monoclinic hafnium oxide, Mg replacing Hf adjacent to Ta replacing Hf, charge -1, atom: Ta with 7 O at 1.90 to 2.24 Å, part of the defect by HSE06 ΔSCF on r2SCAN geometries (remark: such values missed their lab check, which had only other elements; the frozen core may make Ta's shifts 10 to 20% too large) => Ta 4f BE shift referenced to the tantalum-on-hafnium defect with charge +1 -0.60 eV